Sr2NiF6 (P21/c) was studied in r2SCAN+U+rVV10 (on a learned potential's structures, which DFT didn't relax again where its forces were small, with any size correction from that potential's own relaxations), where its F vacancy migration barrier along the lowest-energy path equals 0.10 eV. Within r2SCAN+U (on a learned potential's structures, which DFT didn't relax again where its forces were small, with any size correction from that potential's own relaxations), F5KMn2 (Cmmm) (ion: F, by: vacancy, directions: 1) is found to have a F vacancy migration barrier along the lowest-energy path of 0.38 eV. PrClF2 (Pnma) was studied in r2SCAN+rVV10 (on a learned potential's structures, which DFT didn't relax again where its forces were small, with any size correction from that potential's own relaxations), where its F vacancy migration barrier along the lowest-energy path equals 0.12 eV.